At the rev-vdW-DF2 level, CH3C(CH3)OH* → CH3C(CH2)OH* + H* on Ru(0001) (remark: this method missed its lab check) shows an activation barrier from the adsorbed reactant of 0.47 eV.